Computed values

Mo2GaC MAX phase (P63/mmc, no. 194), neutral O interstitial defect (O_i), 32-atom simulation cell, with respect to the elemental phases | PBEsol | formation energy -0.7 eV